Q: What does r2SCAN give for Mn2TlAsS (No. 107)?
A: The calculated density is 6.05 g/cm^3, the energy relative to the most stable decomposition products is 9 meV atom⁻¹ and the cohesive energy is 3.49 eV per atom.

Q: What does r²SCAN+D3 give for Mg3Si2O5(OH)4 (P31m)?
A: The calculated density is 2.63 g/cm^3 and the energy relative to the most stable decomposition products is -11 meV atom⁻¹.
When Mg3Si2O5(OH)4 (P31m) is measured, the density is 2.57 g/cm³ (lizardite).

Task: estimate the PBE result for zincblende cobalt(II) oxide (No. 216).
Answer: calculated density 5.53 g/cm^3, energy relative to the most stable decomposition products 171 meV atom⁻¹ and cohesive energy 4.79 eV per atom
In experiments on CoO (Fm-3m), the density is 6.44 g/cm³ (single crystal, 298 K) and the cohesive energy is 937 kJ/mol (heats of formation).

Q: What does r²SCAN+U give for V3O4 (No. 109)?
A: The calculated density is 4.77 g/cm^3.

Q: What does r²SCAN+rVV10 give for Ge2As2Te5 (No. 164)?
A: The calculated density is 6.31 g/cm^3 and the cohesive energy is 2.98 eV per atom.
In experiments on it, the density is 6.3 g/cm³ (trigonal, X-ray density).

Q: What does r2SCAN give for Cs5Au7As4 (No. 164)?
A: The calculated density is 6.91 g/cm^3, the energy relative to the most stable decomposition products is -14 meV atom⁻¹ and the cohesive energy is 2.96 eV per atom.

Task: estimate the r2SCAN result for K4CdP2 (R-3m).
Answer: calculated density 2.17 g/cm^3, energy relative to the most stable decomposition products -67 meV atom⁻¹ and cohesive energy 2.08 eV per atom

Q: What does r2SCAN give for NaCo2S2 (No. 164)?
A: The calculated density is 4.06 g/cm^3, the energy relative to the most stable decomposition products is 74 meV atom⁻¹, the cohesive energy is 3.92 eV per atom and the D(E_F) is 0.13 per eV per atom.

Q: What does r2SCAN give for ReCo2Pd2 (No. 139)?
A: The calculated density is 12.79 g/cm^3, the energy relative to the most stable decomposition products is 124 meV atom⁻¹, the cohesive energy is 4.94 eV per atom and the D(E_F) is 0.80 per eV per atom.

Q: What does r²SCAN+D4 give for BiF5 (I4/m)?
A: The calculated density is 5.81 g/cm^3 and the energy relative to the most stable decomposition products is -118 meV atom⁻¹.
When BiF5 (I4/m) is measured, the density is 5400 kg/m³, or 5.4 g/cm³ (298 K).

Task: estimate the r2SCAN result for Au2TiAl (No. 225).
Answer: calculated density 11.81 g/cm^3, energy relative to the most stable decomposition products 38 meV atom⁻¹, cohesive energy 4.24 eV per atom and D(E_F) 0.45 per eV per atom

Q: What does r2SCAN give for W2ReBC (No. 63)?
A: The calculated density is 16.70 g/cm^3, the energy relative to the most stable decomposition products is 161 meV atom⁻¹, the cohesive energy is 7.54 eV per atom and the D(E_F) is 0.36 per eV per atom.

Task: estimate the r²SCAN+rVV10 result for Rb2MnTe2 (No. 72).
Answer: calculated density 4.12 g/cm^3, energy relative to the most stable decomposition products -34 meV atom⁻¹ and cohesive energy 3.11 eV per atom

Q: What does r2SCAN give for CaMoO3 (Pnma)?
A: The calculated density is 5.16 g/cm^3, the energy relative to the most stable decomposition products is 34 meV atom⁻¹, the cohesive energy is 5.86 eV per atom and the D(E_F) is 0.26 per eV per atom.
In experiments on it, the density is 5.171 g/cm³ (perovskite type, X-ray cell volume).

Task: estimate the r²SCAN+rVV10 result for Yb2MgI6 (No. 162).
Answer: calculated density 5.53 g/cm^3, energy relative to the most stable decomposition products 13 meV atom⁻¹ and cohesive energy 3.23 eV per atom

Task: estimate the optB86b-vdW result for ilmenite AgSbO3 (R-3).
Answer: calculated density 6.60 g/cm^3 and energy relative to the most stable decomposition products 10 meV atom⁻¹

Q: What does r2SCAN give for Ba2Pd4H (F-43m)?
A: The calculated density is 8.54 g/cm^3, the cohesive energy is 3.84 eV per atom and the D(E_F) is 0.488 per eV per atom.

Q: What does r2SCAN give for Hf2CuGaSb2 (No. 115)?
A: The calculated density is 9.78 g/cm^3, the energy relative to the most stable decomposition products is 263 meV atom⁻¹, the cohesive energy is 4.30 eV per atom and the D(E_F) is 0.58 per eV per atom.

Task: estimate the r2SCAN result for Cs2TlPI6 (No. 225).
Answer: calculated density 4.70 g/cm^3, energy relative to the most stable decomposition products 30 meV atom⁻¹ and cohesive energy 2.32 eV per atom

Q: What does r2SCAN give for ScTiGe (No. 139)?
A: The calculated density is 4.90 g/cm^3, the energy relative to the most stable decomposition products is 16 meV atom⁻¹, the cohesive energy is 4.98 eV per atom and the D(E_F) is 0.52 per eV per atom.

Q: What does r²SCAN+U give for RbBiO2 (No. 15)?
A: The calculated density is 6.34 g/cm^3.

Task: estimate the r2SCAN result for SmGaSb2 (No. 20).
Answer: calculated density 6.08 g/cm^3, energy relative to the most stable decomposition products 460 meV atom⁻¹ and D(E_F) 0.41 per eV per atom
Measurements on SmGaSb2 (orthorhombic, C2221) find a density of 7.467 g/cm³ (single crystal, calculated from lattice parameters, X-ray).

Task: estimate the r2SCAN result for ThAl (No. 62).
Answer: calculated density 7.95 g/cm^3, energy relative to the most stable decomposition products 22 meV atom⁻¹, cohesive energy 5.12 eV per atom and D(E_F) 0.84 per eV per atom
When ThAl (C2221) is measured, the density is 8.11 g/cm³ (calculated from measured cell, X-ray).

Task: estimate the r²SCAN+U result for Cs2Cr2OF5 (No. 42).
Answer: calculated density 4.88 g/cm^3 and energy relative to the most stable decomposition products 147 meV atom⁻¹

Q: What does PBE give for ZrNiAl (No. 189)?
A: The calculated density is 6.09 g/cm^3, the energy relative to the most stable decomposition products is -62 meV atom⁻¹, the cohesive energy is 5.45 eV per atom and the D(E_F) is 0.41 per eV per atom.

Q: What does r2SCAN give for Cs2SrPbSn3 (No. 11)?
A: The calculated density is 5.00 g/cm^3, the energy relative to the most stable decomposition products is 16 meV atom⁻¹ and the cohesive energy is 2.73 eV per atom.

Task: estimate the r²SCAN+rVV10 result for VPS3 (P-31m).
Answer: calculated density 3.06 g/cm^3, energy relative to the most stable decomposition products -39 meV atom⁻¹ and cohesive energy 4.33 eV per atom

Task: estimate the r2SCAN result for NaLu2PS2 (No. 164).
Answer: calculated density 6.03 g/cm^3, energy relative to the most stable decomposition products 8 meV atom⁻¹ and cohesive energy 5.17 eV per atom

Task: estimate the r2SCAN result for Rb2PbO3 (Pnma).
Answer: calculated density 5.79 g/cm^3, energy relative to the most stable decomposition products -44 meV atom⁻¹ and cohesive energy 3.49 eV per atom
As measured, Rb2PbO3 (Pnma) has a density of 5.84 g/cm³ (single crystal, X-ray density, X-ray diffraction).

Q: What does r²SCAN+rVV10 give for K2CuAuCl6 (No. 2)?
A: The calculated density is 3.71 g/cm^3, the energy relative to the most stable decomposition products is 12 meV atom⁻¹ and the cohesive energy is 3.09 eV per atom.

Task: estimate the r2SCAN result for PbLu2O4 (No. 62).
Answer: calculated density 10.29 g/cm^3, energy relative to the most stable decomposition products 78 meV atom⁻¹ and cohesive energy 6.30 eV per atom

Task: estimate the r²SCAN+U result for NiF3 (nickel trifluoride) (No. 225).
Answer: calculated density 3.71 g/cm^3